formula & space group & case & theory & remark & hole effective mass m$_{h}$* harmonically averaged over directions [m0] \\
\hline
caesium calcium iodide (CsCaI$_{3}$) & R$\bar{3}$c & - & EV93 & doubtful & 1.767 \\
Ba4SrCaO6 & C2/m & - & r²SCAN & doubtful & 0.966 \\
ZnPbTe$_{2}$ & P3m1 & 2D sheet, 1L & GGA-PBEsol & - & 1.018 \\
Zr3TiNi4In2Sb2 & C2 & - & HSEsol & doubtful & 0.628 \\